Calculated properties

| Formula | System | Functional | Remark | Transition level above valence band of amorphous InGaZnO4 (+2/+1) [eV] | Transition level above valence band of amorphous InGaZnO4 (+1/0) [eV] |
|---|---|---|---|---|---|
| V_O–S complex near the a-Al2O3/a-InGaZnO4 interface | 0.6 Å deep in a-Al2O3, measured from interface 1 | TASK | one site in one model; a metastable level in HSE06; includes a wider rearrangement of the stack; the same calculation in HSE06 missed its lab check | 1.42 | 0.48 |